DFT results

Formula; Symmetry; System; Method; Volume [Å³/atom]
Pd2Ir3Os2; R-3m; spin-paired calculation; r2SCAN; 14.3
Hg2GeTe3Se; P-4; -; r2SCAN; 32.0